First-principles data

Formula	Space group	Case	Functional	Lowest optical-branch frequency at the BZ center (negative for an imaginary mode) [1/cm]
hexagonal krypton	P6$_{3}$/mmc	at 2 GPa	PET-OMat-S+D3(BJ) (machine-learned potential)	36.30